Calculated properties

When hexagonal Na2CdSn (P63/mmc) (relaxed using the r2SCAN functional) is calculated with LAK + Boltzmann transport with a constant mean free path (remark: not checked against measurements; its Fermi surface is small, so slight doping could change this greatly), the transverse orbital magnetoresistance Δρ/ρ (averaged over three axes, with field times mean free path at 100 T nm) is 8.3 %, the transverse orbital magnetoresistance Δρ/ρ (averaged over three axes, with field times mean free path at 1000 T nm) is 230 %, the longitudinal orbital magnetoresistance Δρ/ρ (averaged over three axes, with field times mean free path at 100 T nm) is 0.28 % and the longitudinal orbital magnetoresistance Δρ/ρ (averaged over three axes, with field times mean free path at 1000 T nm) is 4.0 %.
When one H2O molecule in a-SiCN:H with 21 at.% H (modeled as Si46N32C26H28) (transition structure at the bottleneck site of one cell, centred 1.42 Å from the nearest atom of the original gas-free glass, encircled by 9 Si, 4 C and 5 N ring atoms, nearest contact hydrogen to hydrogen at 1.71 Å) is calculated with r²SCAN+rVV10 (remark: the glass is a bond-switching model; for the intact gas, which may also react with the glass), the harmonic wavenumber of the guest with the glass held still (7th highest mode) is 320 cm-1 and the harmonic wavenumber of the guest with the glass held still (8th highest mode) is 240 cm-1.
When the gas-phase dissociative ionization e⁻ + SnCl4(NMe3) → SnCl3(NMe3)⁺ + Cl + 2 e⁻ is calculated with PBE0-D3(BJ)//ωB97X-D3(BJ) (remark: not checked against measurements), the thermochemical threshold energy at 0 K is 9.83 eV.
We ran LAK on r²SCAN geometries on an In atom (neighbours O at 2.03, 2.13, 2.14, 2.14 and 2.59 Å; nearest metal In at 3.15 Å; 5.29 Å from the defect) at an O vacancy holding one H (charge 0; as H on metal; the missing O was bonded to 2 In, 1 Ga and 1 Zn; nearest metals Ga at 1.8 Å, Zn at 1.8 Å, In at 2.3 Å, In at 3.5 Å and In at 3.6 Å) in amorphous InGaZnO4 (cooled at 270 K/ps) (remark: a learned potential made the glass; this form is never the stable one in HSE06) and found that its net s spin on the atom (in its PAW sphere) is 0.008 electrons, its net p spin on the atom (in its PAW sphere) is 0.012 electrons and its net d spin on the atom (in its PAW sphere) is 0.008 electrons.
We ran PBEsol ΔSCF on r²SCAN+rVV10 geometries on a C atom (bonded to O and Mo, and to 3 Co of the surface; one of 2 alike) of intact adsorbed Mo(CO)6 on bare Co(0001) slab (surface concentration Γ = 1.19 nm⁻²) (remark: not checked against measurements; at best metastable, as a reacted form is lower) and found that its core-level C 1s binding-energy shift (relative to C bonded to O and Mo in gaseous hexacarbonylmolybdenum, after adding the adsorbate-free surface's work function) is -2.91 eV.
When the reaction Ni(EtCp)* → Ni* + (EtCp)* on Si-terminated NiSi2(111) is calculated with optB88-vdW//rev-vdW-DF2 (remark: the same calculation in rev-vdW-DF2 missed its lab check), the activation barrier from the adsorbed reactant is 0.67 eV.
When the gas-phase ion-pair formation e⁻ + HfCpCl2 → HfCl2⁺ + Cp⁻ + e⁻ is calculated with r²SCAN-D4//ωB97X-D3(BJ) (remark: not checked against measurements), the thermochemical threshold energy at 0 K is 10.35 eV.
When initially bare InP(110), after adsorbing 0.7 HBr per nm² (1.47 nm² cell) is calculated with RPBE//r²SCAN+rVV10 (remark: r2SCAN+rVV10 missed its lab check on level shifts), the shift of the vacuum level from the unmodified surface (against the potential deep in the slab) is 0.29 eV.
We ran optB88-vdW//rev-vdW-DF2 on H atom transfer from adsorbed Ru(C2H5)Cl(CO)3 to the Al-terminated RuAl(100) surface, leaving Ru(C2H4)Cl(CO)3* (remark: the same calculation in rev-vdW-DF2 missed its lab check) and found that its activation barrier from the adsorbed reactant is 1.64 eV.
We ran r²SCAN+rVV10 on a 2-atom Al cluster on Rh(111) (lowest form found, unreacted with the surface) (remark: this method missed its lab check; the slab's magnetism may be an artefact) and found that its binding energy per atom against isolated adatoms (positive if bound) is 0.03 eV, its energy to detach one atom as an isolated adatom is 0.05 eV, its energy per atom relative to the bulk metal is -1.04 eV and its binding energy per atom against free atoms (positive if bound) is 4.77 eV.
We ran transition-state theory on r²SCAN+rVV10 on the reaction APTES → Si(OEt)2(C3H8N)* + OEt* (APTES = (3-aminopropyl)triethoxysilane) on W(110) (clean surface) (1.13 nm² slab cell, gas phase at 10 Pa) (remark: this method missed its lab check on sticking probabilities) and found that its log10 of the reverse rate constant in s⁻¹ (250 °C) is 2.2 and its log10 of the reaction probability per collision (250 °C) is 0.0.
When a Si dangling bond (backed by two Si and one O) (charge +1; 1.0 Å into the Si from the interface; nearest its centre are Si at 0.0 Å, O at 1.6 Å and Si at 2.3 Å) in a stack of compressively strained SiO2/Si(001) (1.5% biaxial) is calculated with PBEsol on HSE06 geometries (remark: atoms' shifts narrowly missed their lab check; one small model of the interface), the initial-state O 1s binding-energy shift caused by the defect (mean over 2 atoms 4.0 Å from the defect's centre) is 0.32 eV and the initial-state Si 2p binding-energy shift caused by the defect (one atom 4.1 Å from the defect's centre) is 0.28 eV.
When Ge_P at the (110) APB in cubic GaP (gallium(III) phosphide) (F-43m) (translated along the interface relative to the ideal geometry, total charge -1) is calculated with r²SCAN (VASP) (remark: not checked against measurements; the reference site may not be converged), the segregation energy (on the site nearest the fault plane, negative if bound) is -0.399 eV.
We ran optB88-vdW//rev-vdW-DF2 on O loss from CO2* to give CO* and O* on the Si-terminated (112) facet of tetragonal-phase MoSi2 already covered by 12.1 O adatoms per nm² (supercell area of 1.24 nm²) (remark: not checked against measurements; the surface itself rearranges; the layer rearranges into a higher form than its reference, and a lower one may exist; the layer has a lower arrangement that the search missed; may include a further rebuilding of the surface) and found that its reaction energy (each species adsorbed separately) is -0.29 eV.
When the reaction O-H* + Ru(dmpd)2 → O-Ru(dmpd)* + Hdmpd (Ru(dmpd)2 = bis(2,4-dimethylpentadienyl)ruthenium) on hydroxylated monoclinic ZrO2(-111), with 4.5 bridging OH per nm² (1.33 nm² cell) is calculated with optB88-vdW//r²SCAN+rVV10 (remark: r2SCAN+rVV10 missed its lab check on barriers), the activation barrier (from the adsorbed state) is 1.21 eV and the transition-state energy (relative to the separated reactants) is 0.05 eV.
We ran RPBE on r²SCAN+rVV10 geometries on a shorted capacitor of polar (Pca21) Hf0.5Zr0.5O2 (001) between W(110) electrodes (8 cation planes thick, ordered alloy, bcc W strained to fit the film, abrupt single-domain model, polarization counted from cubic fluorite, with La in place of all the outermost cations and 1/2 O removed for each outermost cation at its top interface, polarized toward the top interface) (remark: not checked against measurements) and found that its shift of the top interface's electron barrier from the stoichiometric interface's is -0.29 eV.